Computed values

transition-state theory on optB88-vdW//r²SCAN+rVV10 run on amorphous Al2O3 film surface with an areal OH density of 7.2/nm², reaction C11H19O2* + H* → Hthd at a full inhibitor layer of 2,2,6,6-tetramethyl-3,5-heptanedione (enol) (bound by Hthd + OH* → C11H19O2* + H2O; 1.8 per nm²), slab cell with a surface area of 1.11 nm² (remark: r2SCAN+rVV10 missed its lab check on layers' densities and losses; crowded by its periodic images; one patch of a glass that a learned potential made; the slab has a lower form) finished: log10 of the site-normalized net reaction rate in s⁻¹ at 150 °C, with competing channels neglected = -17.9, log10 of the site-normalized net reaction rate in s⁻¹ at 250 °C, with competing channels neglected = -10.9, log10 of the site-normalized net reaction rate in s⁻¹ at 350 °C, with competing channels neglected = -6.2, log10 of the site-normalized net reaction rate in s⁻¹ at 450 °C, with competing channels neglected = -2.8
r²SCAN+rVV10 run on wurtzite AlN doped with 8.33% B on the cation sites, (0001) film, -2% biaxial strain, one Al44B4N48 SQS (remark: not checked against measurements) finished: longitudinal wave velocity along the c axis at constant electric displacement = 11.61 km/s
r²SCAN ΔSCF on r²SCAN+rVV10 geometries run on SiO2(101) (α-cristobalite, 4.9 F nm⁻²), C atom (bonded to H, N and C; one of 2 alike) of intact adsorbed pyridine, 0.61 nm⁻² coverage (remark: not checked against measurements) finished: core-level C 1s binding-energy shift (relative to C bonded to H, N and C in gaseous pyridine) = 1.07 eV, initial-state part of the C 1s shift (relative to C bonded to H, N and C in gaseous pyridine) = 1.84 eV, final-state (screening) part of the C 1s shift (relative to C bonded to H, N and C in gaseous pyridine) = -0.77 eV
ωB97X-D3(BJ) run on gaseous BBr2SiH2Br finished: permanent electric dipole moment (μ) = 1.06 D
scalar-relativistic r²SCAN run on an isolated pair of neutral Sr and Cd atoms, lowest electronic state found, positive if the Cd end is positive finished: electric dipole moment μ(r = 2.2 Å) = -2.32 D, electric dipole moment μ(r = 2.4 Å) = -2.46 D, electric dipole moment μ(r = 2.6 Å) = -2.73 D, electric dipole moment μ(r = 2.8 Å) = 0.92 D, electric dipole moment μ(r = 3 Å) = 0.62 D, electric dipole moment μ(r = 3.25 Å) = 0.28 D
PBEsol ΔSCF on r²SCAN+rVV10 geometries run on bare (-111) surface of monoclinic ZrO2, F atom (in C4F4; bonded to C; F-C 1.35 Å; one of 2 alike) of reacted hexafluorobutadiene (split into C4F4 (on O and Zr) and 2 × F (on Zr)), 0.75 nm⁻² coverage (remark: its lab check passed, but had no case like this; other products may be lower) finished: F 1s core-electron binding energy (CEBE) from the adsorbate-free substrate's vacuum level on a scale anchored to one measured line = 692.08 eV
ωB97M-V//r²SCAN+rVV10 run on pristine wurtzite ZnO(10-10), reaction Zn* + NbF5(g) → [1 Nb in Zn's place, with 3 F adsorbed]* + ZnF2(g) at a top Zn atom (originally bonded to 3 O), A = 1.34 nm² per surface cell (remark: not checked against measurements) finished: reaction energy for the conversion step = -0.58 eV
DD-PBE0 run on incorporated water (one molecule, as H2O or two hydroxyls) in low-density InGaZnO4 glass (ρ = 5.53 g·cm⁻³), at a site beside a void where it rests at charge 0 as two hydroxyls, with O bonded to Ga at 1.87 Å, Zn at 1.94 Å, and O bonded to Zn at 2.02 Å, Zn at 2.02 Å, In at 2.42 Å (remark: a learned potential made the glass; not checked against measurements, and a related check on crystals missed; one site in one model) finished: relative energy of the two-OH form (intact molecule taken as zero) = -0.01 eV